Calculated properties

[LAK on r2SCAN geometries] amorphous phase of InGaZnO₄ (270 K/ps quench), In atom (neighbours O at 2.02, 2.06, 2.09 and 2.10 Å; nearest metal In at 3.08 Å; 2.66 Å from the defect) at an O vacancy (charge +1; the missing O was bonded to 1 In and 2 Zn; nearest metals Zn at 1.9 Å, Zn at 2.0 Å, In at 2.7 Å, Ga at 3.6 Å and Zn at 3.6 Å) (remark: not checked against measurements; a learned potential made the glass; the isotropic part lacks core polarization; this form is never the stable one in HSE06): isotropic ¹¹⁵In hyperfine coupling = 22.2 MHz, principal ¹¹⁵In hyperfine value (smallest in size) = 19.4 MHz, principal ¹¹⁵In hyperfine value (middle in size) = 20.5 MHz, principal ¹¹⁵In hyperfine value (largest in size) = 26.6 MHz
[vdW-DF2] MgCp2 adsorbed on bare Mo(110), adsorbed without dissociation, 0.89/nm² (remark: the same calculation in r2SCAN+rVV10 missed its lab check; partly dissociated, with a bond stretched by over 18%): adsorption energy (negative if bound) = -1.02 eV
[r2SCAN+rVV10] ZnF₂(110) + 1 ZnF₂ unit, reaction Zn* + F* + CH4(g) → Zn(CH3)* + HF(g) at the added Zn atom (originally bonded to 5 F), 1.65 nm² supercell (remark: not checked against measurements): reaction energy of the ligand's uptake = 1.42 eV
[rev-vdW-DF2//r2SCAN+rVV10] amorphous HfO2 with 6.7 OH per nm², reaction [C4H9O3P]H* + Ru(EtCp)2 → [C4H9O3P]Ru(EtCp)* + EtCpH (Ru(EtCp)2 = bis(ethylcyclopentadienyl)ruthenium) at a full inhibitor layer of butylphosphonic acid (bound by BuPO3H2 + OH* → PC4H10O3* + H2O; 3.3 per nm²), less one molecule per cell,, 1.19 nm² cell (remark: not checked against measurements; one patch of a glass that a learned potential made): reaction energy (from the separated reactants to the adsorbed products) = 0.75 eV, reaction energy (from the separated reactants to the separated products) = 1.52 eV
[PBEsol ΔSCF on r2SCAN+rVV10 geometries] Ir(111) (clean surface), C atom (bonded to 2 H and 2 C; one of 2 alike) of intact adsorbed (1,3-cyclohexadiene)(methylcyclopentadienyl)iridium, adsorbed at a surface density of 0.98 × 10¹⁴ per cm² (remark: not checked against measurements; partly dissociated, with a bond stretched by over 18%; the hole is probably overscreened in this small cell; a charge-transfer final state, so the main line may lie higher): core-level C 1s binding-energy shift (relative to C bonded to 2 H and 2 C in gaseous Ir(MeCp)(chd), after adding the adsorbate-free surface's work function) = 1.16 eV
[CCSD(T)//PBE0-D3(BJ)] the gas-phase reaction SrCp2 + HF → SrCpF + CpH (remark: not checked against measurements; the saddle lies below the separated products; the reactants first form a complex; the barrier from the reactants' complex may be much higher): activation enthalpy at 298 K (one step, from separated reactants) = -31.4 kJ/mol
[PBEsol] P21/c Hf₀.₅Zr₀.₅O₂ with 6.25% of the cations replaced by Sc, charge-balanced by O vacancies at 1.56% site concentration, in-plane lattice fixed to the polar phase's (001) plane at +1% biaxial strain, most stable orientation of this phase, one Hf₁₅Zr₁₅Sc₂O₆₃ special quasirandom structure (remark: not checked against measurements): shortest edge of the pseudocubic cell = 5.084 Å, middle edge of the pseudocubic cell = 5.239 Å, longest edge of the pseudocubic cell = 5.285 Å
[scalar-relativistic PBE0] an isolated pair of neutral Ar and Sc atoms, lowest electronic state found, classical scattering by the repulsive part of the potential, by centre-of-mass energy (remark: not checked against measurements): momentum-transfer cross section (at 100 eV) = 3.58 Å², momentum-transfer cross section (at 300 eV) = 2.00 Å², momentum-transfer cross section (at 1000 eV) = 0.938 Å², momentum-transfer cross section (at 3000 eV) = 0.413 Å²
[transition-state theory on r2SCAN+rVV10] bare Cu(111) slab, C6H6 adsorbed, surface cell area 0.88 nm²: Arrhenius activation energy of molecular desorption (250 °C) = 0.70 eV, log10 of the prefactor of molecular desorption in s⁻¹ (250 °C) = 14.9, log10 of the rate constant of molecular desorption in s⁻¹ (150 °C) = 6.5, log10 of the rate constant of molecular desorption in s⁻¹ (250 °C) = 8.2, log10 of the rate constant of molecular desorption in s⁻¹ (350 °C) = 9.2, log10 of the rate constant of molecular desorption in s⁻¹ (450 °C) = 10.0
[transition-state theory on HSE06-D3(BJ)//r2SCAN+rVV10] amorphous SiO2 with 4.1 OH per nm², reaction C2H2N3* + H2O → triazole + OH* at a full inhibitor layer of 1,2,4-triazole (bound by triazole + OH* → C2H2N3* + H2O; 3.4 per nm²), 1.45 nm² cell, gas at 10 Pa (remark: r2SCAN+rVV10 missed its lab check on layers' densities and losses; one patch of a glass that a learned potential made; the slab has a lower form): Arrhenius activation energy of the reaction from the adsorbed state (250 °C) = 0.24 eV, log10 of the rate constant of the reaction from the adsorbed state in s⁻¹ (250 °C) = 10.8, log10 of the reverse rate constant in s⁻¹ (250 °C) = 5.3, Arrhenius activation energy of desorption of the gaseous product (250 °C) = 0.55 eV, log10 of the rate constant of desorption of the gaseous product in s⁻¹ (250 °C) = 11.4, log10 of the reaction probability per collision (250 °C) = -1.7
[DD-PBE0 on HSE06 geometries] sinoite (Si₂N₂O), interstitial H (Hᵢ), charge 0, spin 1/2, about Cs symmetry, nucleus: N with 3 Si at 1.72 to 1.73 Å, 2.92 Å from the atom with the most spin, mean of 2 alike (remark: this charge is never the stable one): isotropic ¹⁴N hyperfine coupling a = 0.38 MHz, axial ¹⁴N hyperfine coupling b (A∥ = a + 2b) = 0.49 MHz, quadrupole coupling eQVzz/h of ¹⁴N = -2.26 MHz, net spin on the atom (in its Voronoi cell) = 0.006 electrons
[CCSD(T)//ωB97X-D3(BJ)] dissociative electron attachment to gas-phase GeOF₂ yielding GeF₂⁻ + O (remark: not checked against measurements): thermochemical threshold energy at 0 K = 2.32 eV
[PBE0-D3(BJ)] gas-phase reaction Y(OiPr)3 → Y(OH)(OiPr)2 + propene: magnitude of the transition state's imaginary frequency = 1656 cm-1, C-H distance in the transition state (breaking bond) = 1.539 Å, O-C distance in the transition state (breaking bond) = 1.711 Å, O-H distance in the transition state (forming bond) = 1.144 Å
[HSE06] HfO2/SiO2 on Si(001), O atom (bonded to 1 Si at 1.61 Å and 2 Hf at 2.11 to 2.26 Å; 0.4 Å into the amorphous SiO2 from the SiO2/HfO2 interface nearest the channel's lower face) in a stack (remark: one small model of the interface): intrinsic-atomic-orbital (IAO) charge of O (ground state) = -0.85 e
[PBEsol] B interstitial at a (011) twin boundary in C54-phase TiSi₂, solute coverage 0.88 nm⁻², axes a < b < c (remark: not checked against measurements): segregation energy from the same sort of site in bulk TiSi2 (negative if bound) (most stable site) = -0.11 eV
[harmonic transition-state theory on rev-vdW-DF2] dissociation of adsorbed AlH(CH₂CHCH₂) into adsorbed Al(CH₂CHCH₂) and H on the Al/Ni-terminated NiAl(110) surface (remark: this method missed its lab check on barriers): log10 of the forward rate constant in s⁻¹ (200 °C) = 12.4, log10 of the forward rate constant in s⁻¹ (300 °C) = 12.6, log10 of the forward rate constant in s⁻¹ (400 °C) = 12.7, log10 of the backward rate constant in s⁻¹ (300 °C, per site at unit coverages) = 11.3